DFT results

- TaPbS2 [No. 194]: PET-OMAD-S (machine-learned potential) volume per atom 21.3 Å³/atom
- GaSc2N3 [No. 164]: HSE06 calculated energy band gap 1.92 eV
- ordered AgAl0.5Ga0.5Te2 [No. 156], 1 + 1 superlattice: LDA volume per atom 29.6 Å³/atom
- ordered Sn0.5Ge0.5Te [No. 8]: LDA formation energy from the elements -0.21 eV per atom
- Li2SrTaNbO7 [No. 107], 1 + 1 superlattice: PBEsol calculated energy band gap 1.59 eV
- B1 magnesium telluride: PBE+D2 calculated energy band gap 0.44 eV [measured: MgTe (phase not stated): band gap = 3.5 eV (approximate value)]
- ordered AlSb0.5As0.5 [No. 115], 1 + 1 superlattice: PBE formation energy from the elements -0.29 eV per atom
- HgPbMg2Se4 [No. 156], 1 + 1 superlattice: PET-OMAD-S (machine-learned potential) highest Γ-point phonon frequency of the simulation cell 283.4 1/cm
- Li2MgAg [No. 47], 3 + 3 superlattice: SevenNet-0 (machine-learned potential) GH 10.03 GPa, Young's modulus E in the Hill approximation 27.04 GPa, Poisson's ratio from the Hill-averaged bulk and shear moduli 0.348, longitudinal wave speed cL in a polycrystal 3.592 km s⁻¹, transverse acoustic velocity vT in polycrystalline form 1.733 km s⁻¹, elastic Debye temperature θD 220.6 K
- chalcopyrite magnesium germanium arsenide: PBE+D3(BJ) formation energy from the elements -0.21 eV per atom
- Pt2NiPdGe4 [No. 6], 1 + 1 superlattice: PBE D_calc 10.95 g/cm³, mean nearest-neighbour distance 2.470 Å, cell length a 5.705 Å, cell length b 3.655 Å, unit-cell parameter c 6.153 Å, angle between the a and c axes of the conventional cell 90.18 degrees
- indium monotelluride, two-dimensional (2D) nanosheet, two layers, turned 180°, Te over a hollow: PBE+D3 valence band maximum below the vacuum level 5.03 eV
- Ba4BiSb [No. 107], 1 + 1 superlattice: SCAN (remark: doubtful: it includes the strain energy of another functional's geometry) formation energy from the elements -0.94 eV per atom
- ordered In0.5Ga0.5S0.5Se0.5, two-dimensional (2D) nanosheet, two layers, turned 180°, Se over a hollow: r2SCAN+D3(BJ) (remark: doubtful) valence band maximum below the vacuum level 5.96 eV
- tungsten disulfide, two-dimensional (2D) nanosheet, two layers, turned 180°, S over a hollow: PBE+D3(BJ) electron affinity 3.81 eV
- MoCrAlC [No. 186]: PBEsol N(E) within ~0.4 eV of EF 0.735 states/eV per atom
- MoSeTe, two-dimensional (2D) nanosheet, two layers, turned 180°, Te over a hollow: HSE06 calculated min. direct gap 1.219 eV
- ZrNbCN [No. 129], 2 + 2 superlattice: PBE calculated energy band gap 0.00 eV
- ordered Rb0.5Li0.5Se [No. 194]: PET-OMAD-S+D3(BJ) (machine-learned potential) formation energy from the elements -0.74 eV per atom
- Cs2Se [Fm-3m]: PET-OMat-S (machine-learned potential) formation energy from the elements -1.09 eV per atom
- Fe2Co2PdPtNi2 [No. 47], 1 + 1 superlattice: revTPSS (remark: doubtful: it includes the strain energy of another functional's geometry) formation energy from the elements -0.09 eV per atom
- Ti2MoWSe8 [P-6m2], 1 + 1 superlattice: r2SCAN+D3(BJ) volume per atom 21.2 Å³/atom
- ZnCdHg4S2Te4 [P3m1], 2 + 2 superlattice: PET-MAD-S 1.6 (machine-learned potential) formation energy from the elements -0.32 eV per atom
- vanadium dioxide(R): LDA+U N(E) within ~0.4 eV of EF 0.547 states/eV per atom, near-EF spin polarization 100 %, largest single-site spin moment (m_max) 1.147 μB
- ordered Sc0.5Al0.5BN2 [No. 156], 3 + 3 superlattice: PBEsol calculated energy band gap 1.30 eV
- NbMoCr2Al2C2 [No. 156], 1 + 1 superlattice: PBEsol N(E) within ~0.4 eV of EF 0.661 states/eV per atom
- BaCdAsF [No. 129]: PBEsol (remark: doubtful: it includes the strain energy of another functional's geometry) formation energy from the elements -1.85 eV per atom
- In4AlGaAs4Sb2 [No. 156], 1 + 1 superlattice: optB88-vdW (remark: doubtful: it includes the strain energy of another functional's geometry) formation energy from the elements -0.20 eV per atom
- ordered Mg0.25Zn0.25Cd0.5Te [No. 115], 2 + 2 superlattice: PBEsol calculated energy band gap 1.08 eV
- Pb2Si2CGe3 [No. 25]: PBE volume per atom 24.0 Å³/atom
- HfZrCoP [No. 6], 1 + 1 superlattice: r2SCAN N(E) within ~0.4 eV of EF 0.716 states/eV per atom
- PtSSe, two-dimensional (2D) nanosheet: PBE+D3(BJ) (remark: doubtful) electron affinity 4.79 eV